rev-vdW-DF2 gives hydrogen (space group I4/mmm) (+1.2% strain applied along the [001] axis) a mean nearest-neighbour (NN) spacing of 0.751 Å and an average transverse strain of -0.611 %.
DFT-PBEsol predicts that NiCoIr10Mg4B4 (space group P4/m) ((001) biaxial strain, ε_∥ = -3.6%, ε_⊥ = 0) has a mean nearest-neighbour (NN) spacing of 2.228 Å, a minimum first-shell distance around Co of 2.467 Å and a maximum first-shell bond length around cobalt of 2.467 Å.
DFT-PBEsol predicts that KNaI2 (space group R-3m) (+3% biaxial strain in the (0001) plane, other dimensions held) has a mean nearest-neighbour (NN) spacing of 3.365 Å, a minimum first-shell distance around Na of 3.312 Å and a maximum first-shell bond length around sodium of 3.312 Å.
DFT-PBE gives an atomically thin sheet of germanium(II) selenide (strained +6% along both in-plane axes) a mean nearest-neighbour (NN) spacing of 2.523 Å, a z_max − z_min of the atomic positions of 2.464 Å, a minimum first-shell distance around Se of 2.523 Å and a maximum first-shell bond length around selenium of 2.707 Å.
DFT-r2SCAN predicts that Co2La3 (space group R-3) (lattice fixed to that of La3Ir2) has a mean nearest-neighbour (NN) spacing of 2.536 Å and a mean distance d_avg of the 9 nearest atoms from the Co site of 3.054 Å.
DFT-PBEsol gives an atomically thin sheet of ordered VS1.5Se0.5 a mean nearest-neighbour (NN) spacing of 2.350 Å, a z_max − z_min of the atomic positions of 3.132 Å, a unit-cell parameter a of 3.158 Å, a lattice constant b of 5.468 Å and a mean distance d_avg of the 6 nearest atoms from the V site of 2.367 Å.
rVV10 gives NiPS3 (space group C2/m) (+1.5% biaxial strain in the (001) plane, other dimensions held) a mean nearest-neighbour (NN) spacing of 2.157 Å, a minimum first-shell distance around Ni of 2.487 Å and a maximum first-shell bond length around nickel of 2.488 Å.
DFT-PBEsol predicts that ordered AlP0.25As0.5Sb0.25 (space group Pmm2) (lattice fixed to that of Ga4PAs2Sb) has a mean nearest-neighbour (NN) spacing of 2.453 Å and a mean distance d_avg of the 4 nearest atoms from the Al site of 2.478 Å.
DFT-PBE predicts that ordered In1.5Al0.5AsBi (space group Cm) (lattice fixed to that of Ga3AlAs2Bi2) has a mean nearest-neighbour (NN) spacing of 2.543 Å and a mean distance d_avg of the 4 nearest atoms from the In site of 2.686 Å.
DFT-PBEsol predicts that Co2Fe5 (space group Fmmm) ((001) biaxial strain, ε_∥ = +2.4%, ε_⊥ = 0) has a mean nearest-neighbour (NN) spacing of 2.433 Å, a minimum first-shell distance around Fe of 2.428 Å and a maximum first-shell bond length around iron of 2.480 Å.
DFT-PBEsol predicts that Ni2Hf3Si3 (space group Cmcm) ((100) biaxial strain, ε_∥ = +3.6%, ε_⊥ = 0) has a mean nearest-neighbour (NN) spacing of 2.485 Å, a minimum first-shell distance around Hf of 2.742 Å and a maximum first-shell bond length around hafnium of 3.507 Å.
DFT-PBEsol gives cubic caesium tin bromide (space group Pm-3m) ((001) biaxial strain, ε_∥ = +2.4%, ε_⊥ = 0) a mean nearest-neighbour (NN) spacing of 3.168 Å, a minimum first-shell distance around Cs of 4.138 Å and a maximum first-shell bond length around cesium of 4.187 Å.
DFT-PBE predicts that tetracobalt nitride (space group Pm-3m) (under +2.25% shear between [001] and [110]) has a mean nearest-neighbour (NN) spacing of 2.016 Å, a minimum first-shell distance around N of 1.866 Å and a maximum first-shell bond length around nitrogen of 1.866 Å.
DFT-PBEsol predicts that In2GeSiO7 (space group Cm) ((010) biaxial strain, ε_∥ = +2%, ε_⊥ = 0) has a mean nearest-neighbour (NN) spacing of 1.777 Å, a minimum first-shell distance around O of 1.623 Å and a maximum first-shell bond length around oxygen of 1.772 Å.
DFT-PBE predicts that Ba3TaPb2O9 (space group P4/mmm) (on the lattice of Ba3TaTi2O9) has a mean nearest-neighbour (NN) spacing of 2.158 Å and a mean distance d_avg of the 6 nearest atoms from the Pb site of 2.059 Å.
PBE+D3(BJ) predicts that ordered TiS1.5Se0.5 (space group P3m1) (lattice fixed to that of Zr2S3Se) has a mean nearest-neighbour (NN) spacing of 2.497 Å and a mean distance d_avg of the 6 nearest atoms from the Ti site of 2.512 Å.
DFT-PBE predicts that ordered Hf0.5Zr0.5O2 (space group P2_1/c) (lattice fixed to that of HfVO4) has a mean nearest-neighbour (NN) spacing of 2.031 Å and a mean distance d_avg of the 6 nearest atoms from the Zr site of 2.048 Å.
DFT-PBEsol predicts that Al7Sn (space group P4/mmm) (lattice fixed to that of GaAl7) has a mean nearest-neighbour (NN) spacing of 2.783 Å and a mean distance d_avg of the 12 nearest atoms from the Sn site of 2.891 Å.
DFT-PBE predicts that Sn2CuAg5 (space group Pmm2) (under +6.75% shear between [010] and [100]) has a mean nearest-neighbour (NN) spacing of 2.879 Å, a minimum first-shell distance around Ag of 2.838 Å and a maximum first-shell bond length around silver of 3.090 Å.
DFT-PBEsol gives Gd2O2Se (space group P-3m1) (+1.5% uniaxial strain along [0001], other dimensions held) a mean nearest-neighbour (NN) spacing of 2.439 Å, a minimum first-shell distance around O of 2.300 Å and a maximum first-shell bond length around oxygen of 2.314 Å.
rev-vdW-DF2 predicts that FeCrCl4 (space group Cm) (lattice fixed to that of CrFeBr4) has a mean nearest-neighbour (NN) spacing of 2.464 Å and a mean first-shell distance ⟨R⟩ for the Cl site of 2.487 Å.
rev-vdW-DF2 predicts that h-BN (space group P63/mmc) (+3% biaxial strain in the (0001) plane, other dimensions held) has a mean nearest-neighbour (NN) spacing of 1.493 Å, a minimum first-shell distance around N of 1.493 Å and a maximum first-shell bond length around nitrogen of 1.493 Å.
DFT-PBEsol predicts that MoTa5C6 (space group C2/m) (under +3.6% shear between [010] and [001]) has a mean nearest-neighbour (NN) spacing of 2.187 Å, a minimum first-shell distance around Mo of 2.184 Å and a maximum first-shell bond length around molybdenum of 2.236 Å.
DFT-PBEsol predicts that VZr2HfN2 (space group Amm2) (lattice fixed to that of HfZr2TiN2) has a mean nearest-neighbour (NN) spacing of 2.156 Å and a mean distance d_avg of the 3 nearest atoms from the V site of 2.072 Å.
DFT-PBEsol gives In2BAs3 (space group P3m1) (on the lattice of Ga2BAs3) a mean nearest-neighbour (NN) spacing of 2.241 Å and a mean distance d_avg of the 4 nearest atoms from the In site of 2.436 Å.
DFT-PBEsol predicts that AgRbS (space group P4/nmm) (lattice fixed to that of RbNaS) has a mean nearest-neighbour (NN) spacing of 2.942 Å and a mean distance d_avg of the 4 nearest atoms from the Ag site of 2.711 Å.
PBE+D3(BJ) gives MgAl2S2Se2 (space group R-3m) (-2.4% biaxial strain in the (0001) plane, other dimensions held) a mean nearest-neighbour (NN) spacing of 2.284 Å, a minimum first-shell distance around Mg of 2.525 Å and a maximum first-shell bond length around magnesium of 2.525 Å.
DFT-PBEsol predicts that ordered RbTa0.5Nb0.5O3 (space group Fm-3m) (lattice fixed to that of K2TaNbO6) has a mean nearest-neighbour (NN) spacing of 2.158 Å and a mean distance d_avg of the 12 nearest atoms from the Rb site of 2.820 Å.
PBE+D3(BJ) gives YLaGeI2 (space group R3m) ((0001) biaxial strain, ε_∥ = +3%, ε_⊥ = 0) a mean nearest-neighbour (NN) spacing of 3.097 Å, a minimum first-shell distance around La of 3.049 Å and a maximum first-shell bond length around lanthanum of 3.297 Å.
DFT-PBE gives a sheet of HfTiSe2Te2 a mean nearest-neighbour (NN) spacing of 2.669 Å, a z_max − z_min of the atomic positions of 3.359 Å, a unit-cell parameter a of 3.755 Å, a lattice constant b of 6.525 Å and a mean distance d_avg of the 6 nearest atoms from the Ti site of 2.701 Å.
DFT-PBE gives Co6MoNb (space group P-6m2) (-2.25% [0001] uniaxial strain, lateral dimensions fixed) a mean nearest-neighbour (NN) spacing of 2.467 Å, a minimum first-shell distance around Co of 2.426 Å and a maximum first-shell bond length around cobalt of 2.707 Å.
DFT-PBE predicts that an atomically thin sheet of CoCuSeTe (lattice fixed to that of FeCoSeTe) has a mean nearest-neighbour (NN) spacing of 2.438 Å, a z_max − z_min of the atomic positions of 3.269 Å and a mean distance d_avg of the 8 nearest atoms from the Cu site of 2.576 Å.